DFT results

According to r²SCAN+rVV10, the reaction NH2* → NH2(g) (desorption of a radical) at a surface Si atom on otherwise H-covered 3C-SiC(001)-2×1 (a neighbouring Si bears H, 1.52 nm² cell) (remark: not checked against measurements) has an energy change on desorption of 4.13 eV.